First-principles data

| compound | space group | case | method | remark | result |
|---|---|---|---|---|---|
| tetragonal CaCo2Si2 | I4/mmm, tetragonal | - | r²SCAN | - | near-Fermi-level density of states (DOS, window half-width ≈ 0.2 eV) 0.353 states/eV per atom |
| CoCuS2 | - | (11-20)-oriented slab, about 12 Å thick (on the ordered crystal's own axes), with Zn for the outermost Co | r²SCAN | - | near-Fermi-level density of states (DOS, window half-width ≈ 0.2 eV) 0.449 states/eV per atom |
| Ga2Al3 | R-3m | (10-11) surface, 10.0 Å film | HSE | - | near-Fermi-level density of states (DOS, window half-width ≈ 0.2 eV) 0.352 states/eV per atom |
| orthorhombic AsS2Y3(100) | Immm, orthorhombic | 5.9 Å film | rev-vdW-DF2 | - | near-Fermi-level density of states (DOS, window half-width ≈ 0.2 eV) 0.456 states/eV per atom |
| monoclinic Ba3Ga4Si2(110) | C2/m, monoclinic | 16.2 Å film | GGA-PBEsol | - | near-Fermi-level density of states (DOS, window half-width ≈ 0.2 eV) 0.530 states/eV per atom |
| trigonal AuGa3Sc2(11-20) | P3m1, trigonal | 6.5 Å film | HSE | - | near-Fermi-level density of states (DOS, window half-width ≈ 0.2 eV) 0.521 states/eV per atom |
| tetragonal Al2LaPdPt | P4/nmm, tetragonal | - | GGA-PBEsol | - | near-Fermi-level density of states (DOS, window half-width ≈ 0.2 eV) 0.786 states/eV per atom; C11 153.6 GPa; C12 87.52 GPa; C13 108.5 GPa; C33 147.8 GPa; C44 30.09 GPa |
| HfNi4P2 | P42/mnm | (001) surface, 8.8 Å film | r2SCAN+rVV10 | - | near-Fermi-level density of states (DOS, window half-width ≈ 0.2 eV) 0.702 states/eV per atom |
| tetragonal GeSc5Te4(100) | I4/m, tetragonal | 13.7 Å film | GGA-PBEsol | - | near-Fermi-level density of states (DOS, window half-width ≈ 0.2 eV) 0.673 states/eV per atom |
| AuMgY2 | - | (110)-oriented slab, about 8 Å thick, with Pd for the outermost Au | HSE | doubtful | near-Fermi-level density of states (DOS, window half-width ≈ 0.2 eV) 0.788 states/eV per atom |
| hexagonal Co3Mn(11-20) | P-6m2, hexagonal | 6.1 Å film | r²SCAN | - | near-Fermi-level density of states (DOS, window half-width ≈ 0.2 eV) 0.705 states/eV per atom; spin polarization around the Fermi energy -66.34 %; largest single-site spin moment (m_max) 4.149 μB |
| BaCuGa2 | Cmcm | (001) surface, 10.6 Å film | SOGGA | doubtful | near-Fermi-level density of states (DOS, window half-width ≈ 0.2 eV) 0.588 states/eV per atom |
| ScZrS | P4/nmm | (100) surface, 7.2 Å film | AM05 | - | near-Fermi-level density of states (DOS, window half-width ≈ 0.2 eV) 1.229 states/eV per atom |
| tetragonal Ag3AlLa(100) | I4mm, tetragonal | 6.4 Å film | GGA-PBEsol | doubtful | near-Fermi-level density of states (DOS, window half-width ≈ 0.2 eV) 0.769 states/eV per atom |
| tetragonal AsCu4(110) | I4/m, tetragonal | 12.3 Å film | WC | - | near-Fermi-level density of states (DOS, window half-width ≈ 0.2 eV) 0.268 states/eV per atom |
| monoclinic Ir3Y(100) | C2/m, monoclinic | 4.3 Å film | HSE | - | near-Fermi-level density of states (DOS, window half-width ≈ 0.2 eV) 0.710 states/eV per atom |
| monoclinic CMo2N3Nb2 | P2/m, monoclinic | - | HSE | - | near-Fermi-level density of states (DOS, window half-width ≈ 0.2 eV) 0.194 states/eV per atom |
| Ag2LaZn | - | (11-20)-oriented slab, about 11 Å thick (on the ordered crystal's own axes), with Au for the outermost Ag | HSE | - | near-Fermi-level density of states (DOS, window half-width ≈ 0.2 eV) 0.596 states/eV per atom |
| tetragonal MgNi4Sc5(110) | P4/mmm, tetragonal | 8.9 Å film | r²SCAN | - | near-Fermi-level density of states (DOS, window half-width ≈ 0.2 eV) 0.704 states/eV per atom |
| D019 Ir3W(0001) | - | 4.4 Å film | BLYP | - | near-Fermi-level density of states (DOS, window half-width ≈ 0.2 eV) 1.310 states/eV per atom |
| monoclinic Ni2Pt2W(110) | C2/m, monoclinic | 9.5 Å film | r²SCAN | - | near-Fermi-level density of states (DOS, window half-width ≈ 0.2 eV) 0.801 states/eV per atom |
| Ti2Ni2GeSi | Pmc21 | (110) surface, 9.7 Å film | r2SCAN+rVV10 | - | near-Fermi-level density of states (DOS, window half-width ≈ 0.2 eV) 0.785 states/eV per atom |
| tetragonal HfMgSb | P4/nmm, tetragonal | - | r2SCAN-L | - | near-Fermi-level density of states (DOS, window half-width ≈ 0.2 eV) 0.291 states/eV per atom |
| Sr3PdP4 | Immm | (100) surface, 11.5 Å film | r²SCAN | - | near-Fermi-level density of states (DOS, window half-width ≈ 0.2 eV) 0.500 states/eV per atom |
| Co3PtNi2 | - | (100) film, about 11 Å thick (on the ordered crystal's own axes), with Cu for the outermost Ni | GGA-PBEsol | - | near-Fermi-level density of states (DOS, window half-width ≈ 0.2 eV) 1.113 states/eV per atom; spin polarization around the Fermi energy -67.11 %; largest single-site spin moment (m_max) 1.933 μB |
| Zr2Co2Sn | Cmmm | - | HSE | - | near-Fermi-level density of states (DOS, window half-width ≈ 0.2 eV) 0.555 states/eV per atom |
| ZrMoN2 | Pnma | (010) surface, 6.1 Å film | GGA-PBEsol | - | near-Fermi-level density of states (DOS, window half-width ≈ 0.2 eV) 0.485 states/eV per atom |
| rhombohedral Cu2Ge2Ni3(10-11) | R-3m, rhombohedral | 10.1 Å film | HSE12s | - | near-Fermi-level density of states (DOS, window half-width ≈ 0.2 eV) 0.398 states/eV per atom |
| Ca8Rh | Fm-3m | (111) surface, 12.7 Å film | r2SCAN+SOC | doubtful | near-Fermi-level density of states (DOS, window half-width ≈ 0.2 eV) 0.932 states/eV per atom |
| Ti3MoCu2 | P4/mmm | (110) surface, 8.9 Å film | r2SCAN+SOC | - | near-Fermi-level density of states (DOS, window half-width ≈ 0.2 eV) 1.102 states/eV per atom |
| tetragonal MgPt2Ta(110) | P4/mmm, tetragonal | 8.1 Å film | HSE | - | near-Fermi-level density of states (DOS, window half-width ≈ 0.2 eV) 0.468 states/eV per atom |
| Hf5In3 | - | (110)-oriented slab, about 11 Å thick ({100} on the underlying cubic axes), with Sn for the outermost In | WC | - | near-Fermi-level density of states (DOS, window half-width ≈ 0.2 eV) 0.911 states/eV per atom |